Simulation summary

Formula, Symmetry, Case, Theory, Density of states within about 0.4 eV of the Fermi level [states/eV per atom]
La5Ru2, P-1, -, DFT (PBEsol), 0.994
SnZrS2Se2, P-1, "bismuth dopant on a tin site, on 1 of 4 sublattice sites", rVV10, 0.391
TiNb2Sb, P42/mmc, "Pb substituting for Sb, 1 in 8", optPBE-vdW, 1.120
Ir5Ge7, I4mm, "neutral iridium on the germanium site (site 3 of 3), supercell size: 36 atoms", r2SCAN+SOC, 0.369